compound, space group, system, functional, remark, result
NiCoS2, #164, "(10-10) facet, 5.8 Å film", DFT-LDA, -, density of states within about 0.2 eV of the Fermi level 0.883 states/eV per atom
Al12Sb3PAs8, Cm, -, r2SCAN meta-GGA, doubtful: it includes the strain energy of another functional's geometry, formation energy -0.52 eV per atom
NiAg3, Pm-3m, -, DFT (PBE), -, volume 16.0 Å³ per atom
SnGeSi, #6, "neutral Sn vacancy (VSn) (next to 2 Ge, 1 Si and 1 Sn), 24-atom cell, from the pure elements", r2SCAN meta-GGA, doubtful: it includes the strain energy of another functional's geometry, formation energy 2.97 eV